r²SCAN gives La2Au4GeSi3 (space group P-4m2) an electric field gradient (EFG) Vzz at lanthanum nuclei of 3.23 ×10²¹ V/m², a (Vxx − Vyy)/Vzz at the La site of 0.26, a magnitude of CQ(La) of 16.1 MHz, a highest-frequency La NQR line of 3.42 MHz, an electric field gradient (EFG) Vzz at germanium nuclei of -9.33 ×10²¹ V/m² and a (Vxx − Vyy)/Vzz at the Ge site of 0.00. r²SCAN predicts that Ga2 La2 Rh1 (space group C2/m) has an electric field gradient (EFG) Vzz at rhodium nuclei of 1.50 ×10²¹ V/m² and a (Vxx − Vyy)/Vzz at the Rh site of 0.71.